First-principles data

compound; system; functional; remark; result
formation of SiH2Cl and SiH3Cl from SiH2Cl2 and SiH3 via gas-phase abstraction; -; transition-state theory with Eckart tunneling on CCSD(T)//ωB97X-D3(BJ); this method's rates of abstraction were about tenfold off measurements; "log10(k_∞/cm³ molecule⁻¹ s⁻¹) at 100 °C -25.4; log10(k_∞/cm³ molecule⁻¹ s⁻¹) at 200 °C -22.8; log10(k_∞/cm³ molecule⁻¹ s⁻¹) at 300 °C -21.0; log10(k_∞/cm³ molecule⁻¹ s⁻¹) at 400 °C -19.8"
the gas-phase reaction MoH2Cp2 + Si(NH2)3 → MoHCp2 + SiH(NH2)3; "second reactant: a molecular model of a K centre, which is a threefold Si with an unpaired electron; surface modeled: silicon nitride"; transition-state theory with Eckart tunneling on r2SCAN-D4//ωB97X-D3(BJ); "not checked against measurements; overstated, as the saddle lies below the reactants"; "log10(k_∞/cm³ molecule⁻¹ s⁻¹) at 100 °C -10.7; log10(k_∞/cm³ molecule⁻¹ s⁻¹) at 200 °C -11.7; log10(k_∞/cm³ molecule⁻¹ s⁻¹) at 300 °C -12.3; log10(k_∞/cm³ molecule⁻¹ s⁻¹) at 400 °C -12.7"
formation of GaF2 and CH3F from GaF3 and CH3 via gas-phase abstraction; -; transition-state theory with Eckart tunneling on PW6B95-D3(BJ)//ωB97X-D3(BJ); -; "log10(k_∞/cm³ molecule⁻¹ s⁻¹) at 100 °C -24.4; log10(k_∞/cm³ molecule⁻¹ s⁻¹) at 200 °C -21.8; log10(k_∞/cm³ molecule⁻¹ s⁻¹) at 300 °C -20.0; log10(k_∞/cm³ molecule⁻¹ s⁻¹) at 400 °C -18.8"
gas-phase ligand exchange NiCp2 + Al(CH3)3 → Ni(CH3)Cp + Al(CH3)2Cp; -; transition-state theory with Eckart tunneling on PW6B95-D3(BJ)//ωB97X-D3(BJ); "not checked against measurements; one step's saddle wasn't found in DFT"; "log10(k_∞/cm³ molecule⁻¹ s⁻¹) at 100 °C -22.4; log10(k_∞/cm³ molecule⁻¹ s⁻¹) at 200 °C -19.2; log10(k_∞/cm³ molecule⁻¹ s⁻¹) at 300 °C -17.7; log10(k_∞/cm³ molecule⁻¹ s⁻¹) at 400 °C -17.1"
gas-phase oxidative addition Mo(CH2CHCH2)Cp(CO) + CH3OH → MoH(CH2CHCH2)(CH3O)Cp(CO); -; transition-state theory with Eckart tunneling on ωB97M-V//ωB97X-D3(BJ); "this method missed its lab check on rates; part of the path wasn't followed, so the barrier may be higher; may be far slower at low pressure"; "log10(k_∞/cm³ molecule⁻¹ s⁻¹) at 100 °C -17.7; log10(k_∞/cm³ molecule⁻¹ s⁻¹) at 200 °C -17.2; log10(k_∞/cm³ molecule⁻¹ s⁻¹) at 300 °C -16.8; log10(k_∞/cm³ molecule⁻¹ s⁻¹) at 400 °C -16.5"
NbF5 + BCl3 → NbClF4 + BCl2F (gas-phase ligand exchange); -; transition-state theory with Eckart tunneling on ωB97M-V//ωB97X-D3(BJ); "not checked against measurements; overstated, as the saddle lies below the reactants"; "log10(k_∞/cm³ molecule⁻¹ s⁻¹) at 100 °C -14.1; log10(k_∞/cm³ molecule⁻¹ s⁻¹) at 200 °C -14.1; log10(k_∞/cm³ molecule⁻¹ s⁻¹) at 300 °C -14.1; log10(k_∞/cm³ molecule⁻¹ s⁻¹) at 400 °C -14.1"
gas-phase abstraction Rh(acac)3 + OH → Rh(CH3C(O)CHC(CH2)O)(acac)2 + H2O; acac: acetylacetonate; transition-state theory with Eckart tunneling on PBE0-D3(BJ)//ωB97X-D3(BJ); "not checked against measurements; overstated, as the saddle lies below the reactants"; "log10(k_∞/cm³ molecule⁻¹ s⁻¹) at 100 °C -10.5; log10(k_∞/cm³ molecule⁻¹ s⁻¹) at 200 °C -11.0; log10(k_∞/cm³ molecule⁻¹ s⁻¹) at 300 °C -11.3; log10(k_∞/cm³ molecule⁻¹ s⁻¹) at 400 °C -11.4"
Al(CH3)3 + Si2H6 → AlH(CH3)2 + CH3SiH2SiH3 (gas-phase ligand exchange); -; transition-state theory with Eckart tunneling on PW6B95-D3(BJ)//ωB97X-D3(BJ); not checked against measurements; "log10(k_∞/cm³ molecule⁻¹ s⁻¹) at 100 °C -26.1; log10(k_∞/cm³ molecule⁻¹ s⁻¹) at 200 °C -23.7; log10(k_∞/cm³ molecule⁻¹ s⁻¹) at 300 °C -22.1; log10(k_∞/cm³ molecule⁻¹ s⁻¹) at 400 °C -20.9"
gas-phase reaction Ru(EtCp)(dmpd) + SiH(NH2)3 → RuH(dmpd) + Si(NH2)3(cyclo[C(CH2CH3)CHCHCHCH]); "second reactant: a molecular model of a hydride on nitride; surface modeled: silicon nitride; dmpd: 2,4-dimethylpentadienyl"; transition-state theory with Eckart tunneling on PBE0-D3(BJ)//ωB97X-D3(BJ); "not checked against measurements; in ωB97M-V at 300 °C it's limited by the products' separation, so only an upper bound; another of the model's groups binds in the highest saddle, which may lie too low"; "log10(k_∞/cm³ molecule⁻¹ s⁻¹) at 100 °C -48.5; log10(k_∞/cm³ molecule⁻¹ s⁻¹) at 200 °C -39.9; log10(k_∞/cm³ molecule⁻¹ s⁻¹) at 300 °C -34.3; log10(k_∞/cm³ molecule⁻¹ s⁻¹) at 400 °C -30.6"
gas-phase oxidative addition Pt(CH3)2(cod) + SiH2Cl2 → PtH(SiHCl2)(CH3)2(cod); cod: 1,5-cyclooctadiene; transition-state theory with Eckart tunneling on r2SCAN-D4//ωB97X-D3(BJ); "the same calculation in ωB97M-V missed its lab check on rates; may be far slower at low pressure"; "log10(k_∞/cm³ molecule⁻¹ s⁻¹) at 100 °C -22.9; log10(k_∞/cm³ molecule⁻¹ s⁻¹) at 200 °C -21.5; log10(k_∞/cm³ molecule⁻¹ s⁻¹) at 300 °C -20.5; log10(k_∞/cm³ molecule⁻¹ s⁻¹) at 400 °C -19.8"
the gas-phase oxygen transfer MoO3 + CO → MoO2 + CO2; -; transition-state theory with Eckart tunneling on CCSD(T)//ωB97X-D3(BJ); "the same calculation in ωB97M-V missed its lab check on rates; in ωB97M-V at 300 °C it's limited by the products' separation, so only an upper bound; part of the path wasn't followed, so the barrier may be higher; needs a change of spin, so may be far slower; overstated, as the saddle lies below the reactants; the pair may be trapped as a complex; its basis overbinds saddles with such heavy atoms, so the barrier is probably too low"; "log10 k (k in cm³ molecule⁻¹ s⁻¹, 100 °C, singlet path, high-pressure limit) -16.5; log10 k (k in cm³ molecule⁻¹ s⁻¹, 200 °C, singlet path, high-pressure limit) -14.9; log10 k (k in cm³ molecule⁻¹ s⁻¹, 300 °C, singlet path, high-pressure limit) -13.8; log10 k (k in cm³ molecule⁻¹ s⁻¹, 400 °C, singlet path, high-pressure limit) -13.1"
WCl6 + BH3 → WHCl5 + BH2Cl (gas-phase ligand exchange); -; transition-state theory with Eckart tunneling on r2SCAN-D4//ωB97X-D3(BJ) (ωB97X-V for some structures); "not checked against measurements; one step's saddle wasn't found in DFT"; "log10(k_∞/cm³ molecule⁻¹ s⁻¹) at 100 °C -14.9; log10(k_∞/cm³ molecule⁻¹ s⁻¹) at 200 °C -14.3; log10(k_∞/cm³ molecule⁻¹ s⁻¹) at 300 °C -13.8; log10(k_∞/cm³ molecule⁻¹ s⁻¹) at 400 °C -13.5"